crystal & space group & system & functional & remark & calculated band gap [eV] & expt. \\
\hline
monoclinic GdCsSeS & P2/c, #13 & periodic 2/2 multilayer & HSE12s & - & 2.49 & - \\
tetragonal Ru₃WTi₂Ta₂ & P4mm, #99 & periodic 2/2 multilayer & OFR2 & - & 0.00 & - \\
tetragonal SnO₂ & P4₂/nmc, #137 & - & DFT-HSE06 & doubtful: two programs disagree under PBEsol & 2.72 & SnO2 (rutile, P42/mnm): band gap = 3.62 eV (298 K) \\
Ir2SnPb & P-6m2 & - & MS2 & - & 0.00 & - \\
tetragonal TiHfGe & P4/nmm, #129 & - & DFT-PBEsol & - & 0.00 & - \\
monoclinic GeS₂ & P2₁/c, #14 & - & vdW-DF-cx & - & 2.56 & GeS2 (amorphous, glass): optical gap = 3.2 eV (approximate) \\
monoclinic ZrHfB & P2/c, #13 & periodic 2/2 multilayer & DFT-r2SCAN & - & 0.00 & - \\
orthorhombic CuBa₂O₃ & Immm, #71 & - & DFT-r2SCAN & - & 0.00 & - \\